Simulation summary

1. Al(N(CH3)2)3F adsorbed on the Al-terminated Al3Ti(110) surface: rev-vdW-DF2 shortest Al-Al bond length at the adsorbate/surface interface 3.09 Å, nearest surface Al distance from adsorbate N 2.04 Å, maximum Al–N bond distance in the adsorbate 2.02 Å, maximum C–N bond distance in the adsorbate 1.50 Å, intra-adsorbate Al–F bond length 1.70 Å